DFT results

WVO4 (Pbcn), (010) surface, 11.0 Å film by MACE-MPA-0 (machine-learned potential) (remark: not the ground state) => surface energy σ 1.27 J/m2